DFT results

orthorhombic PtSi (100) (14.0 Å thick layer) was studied in DFT (PBE), where its density of states within about 0.2 eV of the Fermi level equals 0.302 states/eV per atom.
MoPt2-type VNi₂ (001) (11.3 Å thick layer) was studied in DFT (PBEsol), where its density of states within about 0.2 eV of the Fermi level equals 1.200 states/eV per atom.
SrFe2As2 (space group I4/mmm) was studied in DFT (PBEsol) (remark: doubtful), where its density of states within about 0.2 eV of the Fermi level equals 0.655 states/eV per atom.
zinc-blende FeN (space group F-43m) was studied in DFT (r2SCAN) (remark: doubtful), where its density of states within about 0.2 eV of the Fermi level equals 0.564 states/eV per atom and its mean Fermi velocity equals 3.991 10⁵ m/s.
Within PBE+D3, C1 Si1 (10-10) (space group No. 194) (7.4 Å thick layer) is found to have a density of states within about 0.2 eV of the Fermi level of 0.425 states/eV per atom.
Au2 Mn1 (001) (space group No. 139) (8.7 Å thick layer) was studied in DFT (PBE), where its density of states within about 0.2 eV of the Fermi level equals 0.572 states/eV per atom, its spin polarisation near the Fermi level equals -36.44 % and its largest spin moment on one atom equals 4.052 μB.
Al12 Nb1 (001) (space group No. 204) (7.6 Å thick layer) was studied in DFT-LDA, where its density of states within about 0.2 eV of the Fermi level equals 0.395 states/eV per atom.
Within DFT (PBEsol), Al1 Ge1 Sr1 (space group No. 187) is found to have a density of states within about 0.2 eV of the Fermi level of 0.408 states/eV per atom and a mean Fermi velocity of 5.994 10⁵ m/s.